## GaS, 4 layers, AbbA CaaC AccA CbbC stacking order, sites lettered from the bottom, anions in capitals
HSE06 on r2SCAN+rVV10 geometries results
remark: not checked against measurements
average electrostatic potential at the atoms of layer 2 relative to those of layer 1 (layers numbered from the bottom): 14.1 mV
average electrostatic potential at the atoms of layer 3 relative to those of layer 2 (layers numbered from the bottom): 0.0 mV
average electrostatic potential at the atoms of layer 4 relative to those of layer 3 (layers numbered from the bottom): -14.0 mV

## AbA–CaC–BcB–CaC–AbA–BcB-stacked 6-layer WS2, sites lettered from the bottom, anions in capitals
r2SCAN+rVV10 results
remark: not checked against measurements
average electrostatic potential at the atoms of layer 2 relative to those of layer 1 (layers numbered from the bottom): 60.5 mV
interlayer electron transfer from layer 1 up to layer 2: -1.69 ×10¹² cm⁻²
average electrostatic potential at the atoms of layer 3 relative to those of layer 2 (layers numbered from the bottom): 55.1 mV
interlayer electron transfer from layer 2 up to layer 3: -1.71 ×10¹² cm⁻²
average electrostatic potential at the atoms of layer 4 relative to those of layer 3 (layers numbered from the bottom): -54.9 mV
interlayer electron transfer from layer 3 up to layer 4: 1.72 ×10¹² cm⁻²